Simulation summary

Calculations on ordered Ge0.6875Si0.3125 (space group No. 156) with BLYP (remark: doubtful: it includes the strain energy of another functional's geometry) yield a formation energy of 0.09 eV per atom.
Calculations on BaSrTiSe4 (space group P21/m) with SCAN+rVV10 (remark: doubtful: it includes the strain energy of another functional's geometry) yield a formation energy of -1.89 eV per atom.
Calculations on Pd3Nb2O8 (space group No. 2) with BEEF-vdW (remark: doubtful: it includes the strain energy of another functional's geometry) yield a formation energy of -1.51 eV per atom.
With GGA-PBEsol, we obtain for La2Ni8PtSi (space group No. 71) a formation energy of -0.50 eV per atom.
With r2SCAN meta-GGA, we obtain for Ba4InGa5Si2 (space group No. 44) a formation energy of -0.54 eV per atom.
With RPA@r²SCAN, we obtain for Li2BaHfO4 (space group No. 121) a formation energy of -2.90 eV per atom.
Calculations on Y2Ir2Li (space group No. 71) with PET-OMat-S (machine-learned potential) yield a formation energy of -0.68 eV per atom.
With GGA-PBEsol, we obtain for Ti5VAl2C4 (space group No. 156) a formation energy of -0.81 eV per atom.